Simulation summary

Q: What does HSE03 give for Fe2SeS (P-6m2) (on the lattice of Ti2SeS)?
A: The highest spin magnetic moment among all atomic sites is 3.493 μ_B.

Task: estimate the MACE-MPA-0 (machine-learned potential) result for TiTaSi₄ (F222) (at 8 GPa).
Answer: V/N 14 Å³ per atom

Task: estimate the HSE06@PBE result for a freestanding sheet of W₃MoS₇Te (+2.4% biaxial strain in its plane) (remark: doubtful).
Answer: IP 5.3 eV

Q: What does SevenNet-l3i5 (machine-learned potential) give for Pd₃Au₃Sn₂ (Pmm2)?
A: The bulk modulus B is 114 GPa.

Task: estimate the PET-OMat-S (machine-learned potential) result for wurtzite CdO.
Answer: lowest ω_opt(Γ) (< 0 if imaginary) 64.40 cm-1

Q: What does DFT-PBEsol give for CeHfO₄ (C2/c)?
A: The harmonic mean of the directional hole effective masses is 1.829 mₑ.

Q: What does PBE+D3 give for Mg2Cd3Sn3O8 (C2)?
A: The calculated bandgap energy is 0.8 eV.

Q: What does DFT-PBE give for Mn₇CrP₂As₄ (Cm)?
A: The net magnetization is 0.0 μB/atom.

In the lab, AlP (F-43m) shows an electronic permittivity of 7.54. In the lab, AlP (zincblende, F-43m) shows a refractive index of 3 (at 500 nm).
Q: What does DFT-PBE give for wurtzite AlP (P6₃mc)?
A: The lowest ω_opt(Γ) (< 0 if imaginary) is 105.3 cm-1, the average high-frequency dielectric constant is 8.213, the direction-averaged n(0) is 2.866 and the birefringence Δn (n_e − n_o) is 0.061.

Task: estimate the DFT-PBEsol result for Ti2SiGe (Pmma) (+2% biaxial strain in the (010) plane).
Answer: density of states within about 0.2 eV of the Fermi energy 0.654 states/eV per atom and mean in-plane normal stress in the tension-positive convention 2.285 GPa

Task: estimate the DFT-PBEsol result for GeV₄C₄Sn (Imm2).
Answer: heat of formation 0.5 eV per atom

Q: What does hybrid DFT (HSE06) give for LaYO₃ (R-3c)?
A: The calculated direct band gap is 5.800 eV.